{"formula": "Cr₂S₃", "sg": "Pbcn, No. 60", "xc": "GGA-PBE", "theoretical density [g/cm³]": 4.02, "formation energy ΔEcp relative to the most competing phases [meV/atom]": 62, "cohesive energy (E_coh) [eV per atom]": 4.15, "expt.": "Cr2S3 (phase not stated): density 3.77 g/cm³ (292 K), cohesive energy 4.05 eV per atom (heats of formation)"}
{"formula": "Na3AlP2", "sg": "Ibam", "xc": "GGA-PBE", "theoretical density [g/cm³]": 1.91, "formation energy ΔEcp relative to the most competing phases [meV/atom]": -68, "cohesive energy (E_coh) [eV per atom]": 2.81, "expt.": "density 1.94 g/cm³ (orthorhombic, X-ray density)"}
{"formula": "SrPd2AuSb", "sg": "P4/nmm", "xc": "GGA-PBE", "theoretical density [g/cm³]": 8.97, "formation energy ΔEcp relative to the most competing phases [meV/atom]": 40, "cohesive energy (E_coh) [eV per atom]": 3.58, "N(EF) [per eV per atom]": 0.51}
{"formula": "YMg₂Cu₃As₄", "sg": "P4/nmm, No. 129", "case": "nonmagnetic calculation", "xc": "r²SCAN", "theoretical density [g/cm³]": 6.03, "cohesive energy (E_coh) [eV per atom]": 3.70, "N(EF) [per eV per atom]": 0.134}
{"formula": "Y₂ScAlO₆", "sg": "P2₁/c, No. 14", "xc": "r²SCAN", "theoretical density [g/cm³]": 5.12, "formation energy ΔEcp relative to the most competing phases [meV/atom]": 31, "cohesive energy (E_coh) [eV per atom]": 7.02}
{"formula": "Lu2CI2", "sg": "R-3m", "xc": "rev-vdW-DF2", "theoretical density [g/cm³]": 8.13, "formation energy ΔEcp relative to the most competing phases [meV/atom]": -41}
{"formula": "GdVWO6", "sg": "P312", "xc": "r²SCAN", "theoretical density [g/cm³]": 7.17, "formation energy ΔEcp relative to the most competing phases [meV/atom]": 34, "cohesive energy (E_coh) [eV per atom]": 6.60}
{"formula": "UCuPO", "sg": "P4/nmm, No. 129", "xc": "r2SCAN+rVV10", "theoretical density [g/cm³]": 9.87, "formation energy ΔEcp relative to the most competing phases [meV/atom]": -40, "cohesive energy (E_coh) [eV per atom]": 6.00}
{"formula": "BaMg₂Ag₂", "sg": "I4/mmm, No. 139", "xc": "GGA-PBE", "theoretical density [g/cm³]": 4.92, "formation energy ΔEcp relative to the most competing phases [meV/atom]": -14, "cohesive energy (E_coh) [eV per atom]": 2.23, "N(EF) [per eV per atom]": 0.55}
{"formula": "RuSi₃C₂", "sg": "P-4m2, No. 115", "xc": "r²SCAN", "theoretical density [g/cm³]": 5.17, "cohesive energy (E_coh) [eV per atom]": 5.90, "N(EF) [per eV per atom]": 0.06}
{"formula": "LuCu₅S₄", "sg": "P2/c, No. 13", "xc": "r²SCAN", "theoretical density [g/cm³]": 6.24, "cohesive energy (E_coh) [eV per atom]": 4.29, "expt.": "LuCu5S4 (hexagonal Cu5RTe4 type): density 5.6 g/cm³ (X-ray density)"}
{"formula": "HgSe", "sg": "I4₁/acd, No. 142", "xc": "r2SCAN+rVV10", "theoretical density [g/cm³]": 8.31, "formation energy ΔEcp relative to the most competing phases [meV/atom]": 61, "cohesive energy (E_coh) [eV per atom]": 1.91, "expt.": "HgSe (F-43m): cohesive energy 80 kcal/mol; HgSe (sphalerite, F-43m): density 8.25 g/cm³"}
{"formula": "LuIrZnGe", "sg": "F-43m, No. 216", "xc": "r²SCAN", "theoretical density [g/cm³]": 12.57, "formation energy ΔEcp relative to the most competing phases [meV/atom]": 423, "cohesive energy (E_coh) [eV per atom]": 4.56, "N(EF) [per eV per atom]": 0.35}
{"formula": "Mg2TiO3(TeO3)", "sg": "P-3", "xc": "r2SCAN+rVV10", "theoretical density [g/cm³]": 4.30, "formation energy ΔEcp relative to the most competing phases [meV/atom]": 18, "cohesive energy (E_coh) [eV per atom]": 5.42}
{"formula": "Li2WO4", "sg": "Cmcm", "xc": "GGA-PBE", "theoretical density [g/cm³]": 5.01, "formation energy ΔEcp relative to the most competing phases [meV/atom]": 57, "cohesive energy (E_coh) [eV per atom]": 5.66}
{"formula": "TlCdI2Cl", "sg": "Pmc21", "xc": "r2SCAN+rVV10", "theoretical density [g/cm³]": 5.59, "formation energy ΔEcp relative to the most competing phases [meV/atom]": 57, "cohesive energy (E_coh) [eV per atom]": 2.47}